Simulation summary

| Compound | Space group | Case | Functional | Remark | Hafnium-177 hyperfine interaction tensor eigenvalue closest to zero [MHz] | Intermediate-magnitude principal value of the ¹⁷⁷Hf hyperfine tensor [MHz] | ¹⁷⁷Hf HFC principal value A_ii (greatest in magnitude) [MHz] |
|---|---|---|---|---|---|---|---|
| monoclinic hafnia | P21/c, monoclinic | Lu_Hf-W_Hf, charge 0, spin 1/2, about C1 symmetry, nucleus: Hf with 7 O at 2.04 to 2.32 Å, 3.41 Å from the atom with the most spin | HSE06 | hardly checked against measurements for such a metal; the isotropic part lacks core polarization | 5.95 | 6.62 | 8.58 |